First-principles data

According to DFT (r2SCAN), Ar trapped at a vacancy of Al in Ni2Al3 (space group P-3m1) (the lowest of the inequivalent Al sites, Ar next to 5 Al and 2 Ni, host Ni displaced off the lattice sites) (remark: not checked against measurements; includes the vacancy's move to another kind of site) has an Eb of interstitial Ar to the vacancy (no ZPE, Eb > 0 for attraction) of 3.49 eV and an E_bind(Ar_i–vacancy) incl. ZPE (attraction positive) of 3.50 eV.

At the RPBE on rescaled r²SCAN geometries level, Ar trapped at a vacancy of Ta in TaC (space group Fm-3m) (Ar next to 6 C and 12 Ta) (remark: not checked against measurements; the small cell strains the interstitial, raising its energy) shows an Eb of interstitial Ar to the vacancy (no ZPE, Eb > 0 for attraction) of 6.05 eV and an Eb(Ar–vacancy) for interstitial Ar (positive = bound, incl. r²SCAN ZPE) of 6.04 eV.